{"formula": "Sr2Cu4Sb3As", "sg": "P-4m2", "xc": "r2SCAN", "mean interband ε2 from 800 to 2500 nm": 18}
{"formula": "Pb3Bi2Te6", "sg": "R-3m", "xc": "r²SCAN+rVV10", "mean Bader charge (Pb) [e]": 0.75, "mean Bader charge (Bi) [e]": 0.78, "mean Bader charge (Te) [e]": -0.64}
{"formula": "C18H15ClN2", "sg": "P-1", "xc": "HSE06", "calculated least direct gap [eV]": 3.19, "calculated band gap with spin-orbit coupling [eV]": 3.16}
{"formula": "RbTmSeS", "sg": "R3m", "xc": "r²SCAN+rVV10", "distance to the next valence band [eV]": 0.00}